formula & symmetry & case & experimental value & method & hole mass (harmonic mean over directions) [m_e] & energy relative to the unstrained cell [meV/atom] & mean in-plane stress, positive in tension [GPa] \\
\hline
8H-carborundum & P6$_{3}$mc & (10$\bar{1}$0) in-plane biaxial strain of +1.6% & unstrained SiC (4H, P63mc): hole mass = 1 m_e (density-of-states) & PBEsol & 0.626 & 8.537 & 8.320 \\